At the AM05 level, the (0001) Fe surface in R-3m, No. 166 (d_slab = 7.7 Å) shows a net magnetization of 0.5 μ_B/atom.

According to r²SCAN+SOC, Cu at the Sn position in L12 SnPt3 in Pm-3m, No. 221 (substitution level 1/8) has a substitution energy of 1.0 eV.

At the DFT-HSE06 level, a neutral Ga-on-In antisite in InGa2AlP4 in I-4 (40-atom cell, from the pure elements) (remark: doubtful: it includes the strain energy of another functional's geometry) shows a defect formation enthalpy ΔHf of -0.4 eV.

At the HISS level, Ga4Ba2PSe7 in P1, No. 1 (middle dopant–dopant configuration) (remark: doubtful: it includes the strain energy of another functional's geometry) shows a pairwise interaction energy ΔE_int (positive = repulsive) of -1.024 eV.

At the DFT-HSE06 level, rock salt KBr in Fm-3m, No. 225 shows a unit-cell edge length a of 6.670 Å. Experimentally, it has a = 6.59 Å (rock salt, single crystal, X-ray diffraction).

At the DFT-r2SCAN level, Cu2CdSiTe4 in Aem2 shows a unit-cell edge length a of 8.581 Å, a lattice parameter b of 8.726 Å, a length of lattice vector c of 12.10 Å, a calculated density of 5.703 g/cm3, a mean nearest-neighbour (NN) spacing of 2.571 Å and an average distance from Te to its 4 nearest neighbors of 2.646 Å. Measurements on Cu2CdSiTe4 (stannite, I-42m) find a density of 5.86 g/cm³ (300 K, X-ray).

According to DFT-PBEsol, the (110) Cd2SSe surface in I-42d, No. 122 (d_slab = 6.3 Å) has an ionization energy of 5.7 eV.

According to RS-DDH, Sb substituting for Se (next to 1 Cd, 1 Mg and 2 Zn) in MgCdZn2Se4 in Cm (1 in 16) has a computed ε(lowest unoccupied) − ε(highest occupied) of 1.037 eV, a net spin magnetization integrated over the cell of 1 μ_B and a maximum atom-resolved spin moment of 0.405 μ_B.

At the r²SCAN+SOC level, Ge substituting for Al in V3Al in Pm-3n (25% Ge) shows a density of states within about 0.4 eV of the Fermi energy of 1.205 states/eV per atom, a net spin magnetization integrated over the cell of 5.989 μ_B, a maximum atom-resolved spin moment of 0.412 μ_B and a magnitude of the largest atomic orbital magnetic moment of 0.009 μ_B.

At the PBE0 level, a neutral missing Hf atom (site 1 of 3) in TiHf3S2Se6 in P3m1, No. 156 (periodic cell with 48 atoms) (remark: doubtful: the moment doesn't fit the electron count, so bands are partly filled on this k-mesh) shows a computed ε(lowest unoccupied) − ε(highest occupied) of 0.000 eV, a net spin magnetization integrated over the cell of 1 μ_B and a maximum atom-resolved spin moment of 0.295 μ_B.

According to DFT-r2SCAN, the (001) CaCs2F4 surface in I4/mmm, No. 139 (d_slab = 22.1 Å) has a surface energy σ of 0.2 J/m^2.

According to DFT-HSE06, neutral Sc on the In site in InSc in P4/mmm, No. 123 (periodic cell with 32 atoms) has a density of states within about 0.4 eV of the Fermi energy of 0.680 states/eV per atom.

According to HISS, neutral As on the P site in Al3GaPAs3 in Amm2, No. 38 (periodic cell with 64 atoms) has a computed largest energy gap near the Fermi level of 2.317 eV and a computed ε(lowest unoccupied) − ε(highest occupied) of 2.317 eV.

At the DFT-r2SCAN level, Ba3GeO in Pm-3m shows an atomic volume of 31 A^3/atom.

At the DFT-r2SCAN level, Nb at the Mo position in Mo2Hg2O7 in P2/c, No. 13 (substitution level 1/8) (remark: doubtful: the cells may differ in a second way, such as a distortion that only some of them made, so their differences needn't come from the stated change) shows a substitution energy of -0.6 eV.

According to DFT-r2SCAN, a neutral Ti-on-Zr antisite (site 3 of 3) in Zr3TiMoC5 in Cm (30-atom cell) (remark: doubtful: the cells may differ in a second way, such as a distortion that only some of them made, so their differences needn't come from the stated change) has a density of states within about 0.4 eV of the Fermi energy of 0.202 states/eV per atom.

At the HSE06+D3(BJ) level, Mg2BrI3 in Pm, No. 6 shows a computed largest energy gap near the Fermi level of 4.511 eV and a computed ε(lowest unoccupied) − ε(highest occupied) of 4.511 eV.

At the DFT-r2SCAN level, a neutral Ti-on-Hf antisite (site 3 of 5) in Hf5Ti3C8 in P1 (48-atom cell, from the pure elements) shows a defect formation enthalpy ΔHf of 0.4 eV.

At the DFT-HSE06 level, neutral Pd on the Co site in PdCoCaGe2 in I-4m2, No. 119 (periodic cell with 25 atoms) shows a density of states within about 0.4 eV of the Fermi energy of 0.327 states/eV per atom, a spin polarization near the Fermi level of 7.12 %, a net spin magnetization integrated over the cell of 6.87 μ_B and a maximum atom-resolved spin moment of 1.848 μ_B.

According to DFT-PBEsol, Te substituting for Cl (next to 1 Na and 1 Sc) in NaScIn2Cl6 in R3 (1 in 18) (remark: doubtful) has a net spin magnetization integrated over the cell of 0.111 μ_B and a maximum atom-resolved spin moment of 0.033 μ_B.

According to DFT-r2SCAN, a neutral missing P atom (site 4 of 5) in Nb3TaP4 in P1, No. 1 (32-site supercell, all Δμ = 0 relative to the elemental phases) has a defect formation enthalpy ΔHf of 4.4 eV.

At the DFT-r2SCAN level, ZnInLaTe2Se in Pm, No. 6 shows an electron effective mass of 0.28 m₀.

According to DFT-r2SCAN, the (100) surface of InAl2As2Sb in I-4m2 (4.2 Å film) has an ionization energy of 5.3 eV.

According to DFT-r2SCAN, neutral Ti on the Nb site in NbHf2TiC4 in R3m, No. 160 (periodic cell with 32 atoms) has a density of states within about 0.4 eV of the Fermi energy of 0.199 states/eV per atom.

At the DFT-PBEsol level, the (010) InTeS surface in Cmcm, No. 63 (d_slab = 13.8 Å) shows a density of states within about 0.2 eV of the Fermi energy of 0.723 states/eV per atom.

At the DFT-HSE06 level, Ta substituting for Nb in NbB3 in C2/c (8.33% Ta) shows a density of states within about 0.4 eV of the Fermi energy of 0.192 states/eV per atom.

According to DFT-r2SCAN, AuAlS2 in P2/c has a computed largest energy gap near the Fermi level of 0.933 eV and a computed ε(lowest unoccupied) − ε(highest occupied) of 0.933 eV.

At the DFT-HSE06 level, a neutral missing S atom in Rb4SSe in R-3m, No. 166 (periodic cell with 24 atoms) shows an avg. 1NN radial relaxation around the defect (+ outward, − inward) of 0.136 Å and a maximum host-atom displacement Δr_max of 0.151 Å.

According to HSE06+D3(BJ), P substituting for N in AgH4WNS4 in I-4 (1 in 4) has a computed largest energy gap near the Fermi level of 2.500 eV and a computed ε(lowest unoccupied) − ε(highest occupied) of 2.500 eV.

At the DFT-r2SCAN level, neutral Ga on the In site (site 3 of 3) in Ga4In3AsSb6 in P1, No. 1 (periodic cell with 28 atoms) shows an avg. 1NN radial relaxation around the defect (+ outward, − inward) of -0.134 Å and a maximum host-atom displacement Δr_max of 0.149 Å.

According to PBEsol+SOC, the (100) UAsTe surface in P4/nmm, No. 129 (d_slab = 8.1 Å) has a workfunction of 4.3 eV.

At the DFT-PBEsol level, the (100) surface of IrGe in Pnma (8.3 Å film) shows a density of states within about 0.2 eV of the Fermi energy of 0.725 states/eV per atom.